Calculated properties

Calculations on an O atom (neighbours Ga at 1.92 Å (which has 4 O), Zn at 1.95 Å (4 O), Ga at 2.00 Å (5 O), Ga at 2.01 Å (4 O); 2.87 Å from the defect) at an O vacancy (charge 0; the missing O was bonded to 2 Ga; nearest metals Ga at 1.7 Å, Ga at 1.7 Å, Zn at 2.7 Å, Ga at 2.9 Å and Zn at 3.1 Å) in amorphous In-Ga-Zn-O (In:Ga:Zn = 1:4:1) (1 eV broadening, energy scale calibrated to ZnO's measured peak) with LAK with a full core hole on r2SCAN geometries (remark: such values missed their lab check; a learned potential made the glass) yield an O K-edge absorption threshold (taken at a cross-section of 0.25 Mb) of 532.69 eV, a spectral centroid E<sub>c</sub> of the oxygen K-edge absorption in the range 528 to 548 eV of 539.06 eV, a location of the 1st of 2 maxima in the O K-edge absorption cross-section of 534.9 eV and an O K-edge XAS peak position (peak 2 of 2) of 539.4 eV.
Calculations on the reaction N-TaCl4* + N2H4 → N-TaCl3(NHNH2)* + HCl (co-reactant's ligand exchange; following N-H* + TaCl5 → N-TaCl4* + HCl; the grafted Ta is bonded to one N of the surface; one surface proton has also moved) on β-Si<sub>3</sub>N<sub>4</sub>(0001) with NH<sub>2</sub> at 6.0 × 10¹⁴ cm⁻² and NH at 6.0 × 10¹⁴ cm⁻² (1.50 nm² cell) with transition-state theory on HSE06-D3(BJ)//r2SCAN+rVV10 (remark: r2SCAN+rVV10 missed its lab check on barriers; a higher saddle may lie on the way; other bonds change too; the products lie above the transition state) yield a decadic logarithm of the unimolecular rate constant (s⁻¹) for reaction of the adsorbed complex at 400 °C of 2.0.